When Al3NPAs (space group P3m1) is calculated with PET-OMAD-S (machine-learned potential), the C44 is 36.92 GPa, the Poisson's ratio (Voigt–Reuss–Hill average) is 0.321, the empirically estimated Vickers hardness is 5.604 GPa, the polycrystalline longitudinal sound velocity is 6.656 km/s, the transverse acoustic velocity vT in polycrystalline form is 3.420 km/s and the Debye temperature from elastic wave velocities is 439.1 K.

When intermetallic BaCaAlAu2 (space group I-4m2, #119) is calculated with PBEsol (remark: without LO-TO splitting), the ω_max(Γ) is 244 1/cm.

We ran GAM on CSn3 (space group P3m1) and found that its calculated band gap Eg is 0.00 eV.

When zinc lead phosphide (ZnPbP2) (space group I-42d, #122) is calculated with HSE06, the ΔEf is -0.04 eV/atom.

When As2Ga4InSb3 (space group Imm2, #44) is calculated with PBEsol, the ΔEf is -0.15 eV/atom.

When SrLaNaSSe2 (space group Cmcm) (on the lattice of SrLaAgSSe2) is calculated with HSE06, the calculated band gap Eg is 2.41 eV.

We ran r2SCAN+D4 on barium strontium aluminum oxide (BaSrAl4O8) (space group P-31m, #162) and found that its ΔEf is -3.36 eV/atom.

We ran PET-OMAD-S (machine-learned potential) on AsMo2P (space group Pmc2_1, #26) and found that its lowest optical phonon frequency at Γ (imaginary shown as negative) is 147.4 1/cm.

When AlAs2B (space group Pmm2, #25) (-1.5% (001) biaxial strain) is calculated with LDA, the cell volume per atom is 17.2 A^3/atom.

We ran r2SCAN+D4+SOC on francium sodium gallium fluoride (Fr2NaGaF6) (space group Fm-3m, #225) and found that its electron effective mass m* is 0.42 m0.

When manganese tin oxide (Mn2SnO4) (space group Cmmm, #65) is calculated with PBEsol+SOC (remark: doubtful), the direction-averaged hole mass mh (harmonic mean) is 1.001 m0.

When Cs2LaBiSe4 (space group P2/m) is calculated with SG4, the calculated band gap Eg is 1.68 eV.

When Al3AsGaSb3 (space group Amm2, #38) is calculated with N12, the bulk modulus is 57 GPa.

When HMgPRa (space group P3m1, #156) is calculated with PBEsol, the lowest optical phonon frequency at Γ (imaginary shown as negative) is 124.0 1/cm, the mean electronic dielectric constant ε∞ is 7.984, the n∞ (orientational average) is 2.826 and the birefringence (ne − no) is -0.085.

We ran TM on CsRbPtH2 (space group R3m) and found that its cell volume per atom is 29.3 A^3/atom.

When CHf2N3Ta2 (space group Pmmm, #47) is calculated with r²SCAN, the crystallographic density Dx is 14.23 g/cm³, the average nearest-neighbour interatomic distance is 2.209 Å, the length of lattice vector a is 3.163 Å, the lattice parameter b is 4.489 Å, the c is 6.353 Å and the average of the 6 shortest interatomic distances from the Ta site is 2.244 Å.

We ran r2SCAN+D3(BJ) on Mg5S2Se2Te (space group R3m) and found that its direction-averaged hole mass mh (harmonic mean) is 0.505 m0.

When magnesium cadmium zinc telluride (MgCdZnTe3) (space group R3m, #160) is calculated with PBEsol (remark: doubtful), the static dielectric constant ε0 is 10.4.

We ran PBEsol on strontium calcium telluride (SrCa2Te3) (space group P-3m1, #164) (remark: without LO-TO splitting) and found that its ω_max(Γ) is 216 1/cm.

When Ca3BN3 (space group P4/mmm) is calculated with HSE06 (remark: without LO-TO splitting), the ω_max(Γ) is 1742 1/cm.

We ran r²SCAN on sodium beryllium phosphide (NaBeP) (space group P4/nmm, #129) and found that its cell volume per atom is 15.7 A^3/atom.

When BaAgAuSe2 (space group Cmme) is calculated with PBEsol, the electron effective mass m* is 0.27 m0.

When copper mercury aluminum sulfide (CuHg2AlS4) (space group I-42m, #121) is calculated with SOGGA11-X, the calculated band gap Eg is 3.40 eV.

We ran r2SCANh on lithium sulfide (LiS) (space group P-1, #2) and found that its calculated band gap Eg is 2.74 eV.